Calculated properties

* PCl₃ adsorbed on OH-terminated amorphous SiO₂ (4.1 OH nm⁻²), molecular adsorption, coverage 0.69 nm⁻²: HSE06-D3//r²SCAN+rVV10 (remark: the same calculation in r2SCAN+rVV10 missed its lab check; one small patch, and a learned potential made the glass; the surface is metastable, as it has a lower form) adsorption energy (negative if bound) -0.75 eV